Computed values

Crystal	Space group	Functional	Remark	Energy relative to the composition-weighted average of HfTaSe and HfTaTe in their P4/nmm forms [meV/atom]
Hf4Ta4Te3Se	I4mm, No. 107	r2SCAN+SOC	doubtful: it includes the strain energy of another functional's geometry	1.396